compound	symmetry	system	functional	result
lead metavanadate	P-31m	-	r2SCAN	average volume per atom 12.7 Å³ per atom
NiTa3	Pm-3n	lattice fixed to that of Ta3Ru	PBEsol	calculated VBM–CBM gap 0.00 eV